1. tetragonal Ba2YCu3O6 (P4/mmm): r²SCAN+U magnetic moment per atom 0.0 Bohr magnetons per atom
2. Ca2La2MgTi3O12 (#1): r²SCAN+rVV10 magnetic moment per atom 0.0 Bohr magnetons per atom
3. HgGaSbTe (#160): HSE06+D3 magnetic moment per atom 0.0 Bohr magnetons per atom
4. Pb5Bi2Te8 (P-3m1): r²SCANh magnetic moment per atom 0.0 Bohr magnetons per atom